Simulation summary

At the r2SCAN level, Li4Mo5O10 in P-1, triclinic shows a mean atomic volume of 9.8 Å³ per atom.
According to r2SCAN, Zr5AuSb3 in P63/mcm has a theoretical energy gap of 0.00 eV.